DFT results

| crystal | method | remark | log10 kf(200 °C) in s⁻¹ | log10 kf(300 °C) in s⁻¹ | log10 kf(400 °C) in s⁻¹ | base-10 logarithm of the per-site reverse rate constant in s⁻¹ at 300 °C and unit coverages |
|---|---|---|---|---|---|---|
| decomposition of adsorbed CH3C(CH)N to adsorbed CH3CN and adsorbed CH on the Mo(110) surface | harmonic transition-state theory on rev-vdW-DF2 | this method missed its lab check on barriers | 7.2 | 8.3 | 9.0 | 1.4 |